Computed values

[DFT-LDA] Ag3Sn(100) (Imm2), 7.8 Å film: work function φ = 4.23 eV
[r²SCAN] FeRu2Ir8 (Cm) (remark: not the ground state): computed VBM–CBM gap = 0.00 eV
[DSH] ScNaV2O7 (C2): computed VBM–CBM gap = 6.31 eV
[HSE] L12 TiAl3 (Pm-3m), (111) surface, 4.6 Å film (remark: doubtful: it includes the strain energy of another functional's geometry): E_surf = 1.33 J/m²